Computed values

Mg3O8V2 (space group Cmce, orthorhombic), Se incorporated on the O sublattice (site 1 of 3), substituted fraction x = 1/16 by r2SCAN meta-GGA → lattice constant a 6.153 Å, lattice constant b 11.72 Å, lattice constant c 8.630 Å, mean distance from the doped site to its nearest neighbour 2.220 Å, change in volume per atom 8.827 %
Ag3SeF2 (space group Immm) by r2SCAN meta-GGA → formation energy -0.85 eV/atom